Simulation summary

Ti2Ta3Mo4 (space group P-3m1) was studied in DFT (r2SCAN), where its plasma energy equals 5.05 eV, its root-mean-square Fermi velocity equals 3.83 ×10⁵ m/s, its figure of merit ρ<sub>0λ</sub> equals 8.22 ×10⁻¹⁶ Ω m², its minimum unscreened plasma frequency equals 5.00 eV, its maximum plasma frequency equals 5.16 eV and its product of resistivity and electron mean free path along the most favourable axis equals 8.15 ×10⁻¹⁶ Ω m².

Within DFT (r2SCAN), barium silver fluoride (BaAgF<sub>5</sub>) (space group P-1, #2) is found to have a C<sub>44</sub> of 12.1 GPa, a C<sub>55</sub> of 15.1 GPa, a C<sub>66</sub> of 25.6 GPa, a C<sub>14</sub> of -4.0 GPa, a C<sub>15</sub> of 4.6 GPa and a C<sub>16</sub> of 7.0 GPa.

Within DFT (r2SCAN), Mg<sub>2</sub>Zn<sub>2</sub>Ga<sub>7</sub> intermetallic (space group C2/m, #12) is found to have an optical absorption per unit volume of a small spherical particle in water between 400 and 700 nm of 5.5 μm²/μm³ and an optical absorption per unit volume of a small spherical particle in water between 700 and 1350 nm of 1.6 μm²/μm³.

Y2Zr3Rh4 (space group P21/c) was studied in DFT (r2SCAN), where its atomic volume equals 20 A^3/atom.